crystal & space group & case & functional & remark & result \\
\hline
hexagonal La-Co-Al compound LaCo3Al2 & P6/mmm, hexagonal & - & DFT (PBEsol) & - & density of states within about 0.4 eV of the Fermi energy 1.095 states/eV per atom; spin polarization around the Fermi energy -26.05 %; maximum zone-centre phonon frequency ω_max of the modelled cell 413.6 cm⁻¹; largest atomic spin magnetic moment 0.289 μ_B \\
tetragonal CLu8Si5 & I-4, tetragonal & cell parameters taken from Sc8Si5C & DFT (PBEsol) & without LO-TO splitting & highest Γ-point phonon frequency 441 cm⁻¹ \\